Computed values

FeSe$_{2}$ (101) with a Nb (110) overlayer
functional: r2SCAN+rVV10 with HSE06 band edges
remark: this method failed a lab check: a barrier's change between two metals on one substrate
E$_{c}$ − E$_{F}$ at the interface: 0.72 eV
E$_{F}$ − E$_{v}$ at the interface: 0.83 eV

monoclinic CuAu$_{2}$F$_{8}$ (P2$_{1}$/c, monoclinic)
functional: r2SCAN+U
Au quadrupolar coupling constant C$_{Q}$ (absolute value): 373 MHz
highest zero-field quadrupole resonance frequency of the Au nuclei: 187 MHz

hexagonal NaNbS$_{2}$ (P6$_{3}$/mmc, hexagonal), p-type transport
functional: HSE06+SOC
maximum PF/τ at 600 K: 23 ×10¹⁰ W/(m K² s)

cubic SrAuAl (P2$_{1}$3, cubic)
functional: r²SCAN
Au quadrupolar coupling constant C$_{Q}$ (absolute value): 453 MHz
highest zero-field quadrupole resonance frequency of the Au nuclei: 227 MHz

monoclinic anhydrous calcium tartrate (C$_{4}$H$_{4}$CaO$_{6}$) (C2/c, monoclinic), S-on-O substitution, Wyckoff site 8f, x = 0.1, y = 0.46, z = 0.8, chemical potentials fixed by the decomposition phases
functional: r2SCAN+rVV10 with HSE06 band edges
formation energy in the +1 charge state with the Fermi level at the valence band maximum: 0.06 eV

Fm-3m TbTe(100) on P41212 SiO2(001)
functional: r2SCAN+rVV10
interface dipole potential step ΔV: -1.36 eV

antifluorite potassium hexachlororhenate(IV) (Fm-3m, cubic)
functional: r2SCAN+SOC
magnetic anisotropy constant K: 0.23 MJ/m³
magnetocrystalline anisotropy energy: 0.33 meV per magnetic atom

La2 Ni1 O6 Ru1 (P21/c, #14)
functional: r2SCAN+U
√⟨u²⟩ per Cartesian component for La at 298 K: 0.077 Å
√⟨u²⟩ per Cartesian component for Ni at 298 K: 0.067 Å
√⟨u²⟩ per Cartesian component for Ru at 298 K: 0.058 Å
√⟨u²⟩ per Cartesian component for O at 298 K: 0.087 Å

trigonal Bi$_{2}$SbTe$_{3}$ (P-3m1, trigonal), Mössbauer signal from 121Sb nuclei
functional: r2SCAN+rVV10
signed quadrupole coupling constant (QCC) of Sb: -0.17 mm/s
V$_{zz}$ at the Sb nucleus: 0.39 ×10²¹ V/m²

Pd5AuIn2 (Pbam)
functional: r²SCAN
V$_{zz}$ at the Au nucleus: -12.5 ×10²¹ V/m²
EFG asymmetry parameter η at the Au site: 0.18
Au quadrupolar coupling constant C$_{Q}$ (absolute value): 166 MHz
highest zero-field quadrupole resonance frequency of the Au nuclei: 83.3 MHz

tetragonal Rb$_{2}$IrBr$_{2}$Cl$_{4}$ (I4/mmm, tetragonal)
functional: r²SCAN
Curie temperature (Tc): 102 K
T$_{MF}$: 141 K
Curie-Weiss temperature θ$_{CW}$: 141 K
spin stiffness D: 424 meV Å²
exchange stiffness constant A$_{ex}$: 0.69 pJ/m

cubic ScCoSb (F-43m, cubic)
functional: r²SCAN
Curie-Weiss temperature θ$_{CW}$: 41 K
magnon bandwidth W: 122 meV
maximum spin wave speed c$_{max}$: 24 km/s
velocity of the slowest spin waves: 13 km/s

tetragonal MgZr$_{3}$Mn$_{2}$ (P4/mmm, tetragonal)
functional: r²SCAN
Curie temperature (Tc): 795 K
T$_{MF}$: 1040 K
Curie-Weiss temperature θ$_{CW}$: 1040 K
magnon bandwidth W: 287 meV

triclinic Lu$_{4}$Hf$_{3}$O$_{12}$ (P-1, triclinic), Nb-on-Hf substitution, crystallographic site 1a located at 0, 0, 0
functional: r2SCAN with HSE06 band edges
(2−/3−) CTL above the VBM: 5.38 eV
(2−/3−) CTL below the CBM: 0.82 eV

Mg$_{x}$Mn$_{1-x}$Se (x = 0.5) (P6$_{3}$mc, hexagonal), random mixed crystal
functional: HSE06
calculated energy gap: 3.37 eV

α-cristobalite aluminum orthophosphate
functional: r²SCAN
remark: signs depend on the cell's orientation
ionic contribution to the clamped EO tensor element r$_{41}$: -0.21 pm/V
ionic contribution to the clamped EO tensor element r$_{52}$: -0.11 pm/V
ionic contribution to the clamped EO tensor element r$_{63}$: 0.05 pm/V

tetragonal CrCoAl$_{5}$ (P4/mmm, tetragonal)
functional: r2SCAN+SOC
m$_{L}$(Cr) with spins along the c direction: -0.004 Bohr magnetons
m$_{L}$(Co) with spins along the c direction: 0.017 Bohr magnetons
orbital contribution to the Cr magnetic moment with spins oriented along the a axis: -0.008 Bohr magnetons
orbital contribution to the Co magnetic moment with spins oriented along the a axis: 0.016 Bohr magnetons

tetragonal Mg$_{3}$In$_{12}$Bi (P4/mmm, tetragonal)
functional: r²SCAN
energy above the ground-state hull: 59 meV atom⁻¹

rhombohedral SrCa$_{2}$Ni$_{9}$ (R-3m, rhombohedral)
functional: r2SCAN+SOC
magnetic anisotropy constant K: 0.24 MJ/m³
magnetocrystalline anisotropy energy: 0.029 meV per magnetic atom
magnetic anisotropy field H$_{K}$: 2.9 T
dimensionless magnetic hardness (κ): 2.68
theoretical (BH)_max: 8 kJ/m³

DyVO3 (P21/c)
functional: r2SCAN+U
first-neighbor distance r(V–O): 1.98 Å
first-neighbor distance r(Dy–O): 2.25 Å

CsPaPt2Sb2 (P-3m1)
functional: r2SCAN+rVV10
V$_{zz}$ at the Pt nucleus: 47.2 ×10²¹ V/m²
EFG asymmetry parameter η at the Pt site: 0.00

tetragonal Fe$_{2}$Ni$_{9}$Rh (P4/mmm, tetragonal)
functional: r2SCAN+SOC
magnetic anisotropy constant K: -1.67 MJ/m³
magnetocrystalline anisotropy energy: -0.13 meV per magnetic atom

tetragonal Cu$_{4}$MnS$_{4}$ (I-42m, tetragonal)
functional: r2SCAN+SOC
m$_{L}$(Mn) with spins along the c direction: -0.010 Bohr magnetons
orbital contribution to the Mn magnetic moment with spins oriented along the a axis: -0.010 Bohr magnetons

GdY2Mg3HgAl2 (Amm2)
functional: r²SCAN
V$_{zz}$ at the Hg nucleus: -9.17 ×10²¹ V/m²
EFG asymmetry parameter η at the Hg site: 0.03
Hg quadrupolar coupling constant C$_{Q}$ (absolute value): 85.8 MHz
highest zero-field quadrupole resonance frequency of the Hg nuclei: 42.9 MHz